Formula & Method & Remark & Adsorption energy from the free atom, once it has entered or rearranged the surface [eV] \\
\hline
one Ru atom coadsorbed with 0.25 monolayer of I on Cu(111) & r2SCAN+rVV10 & this method missed its lab check on metal adatoms; functionals disagree on its spin; the added element's arrangement is assumed; one such structure, met by chance & -4.425 \\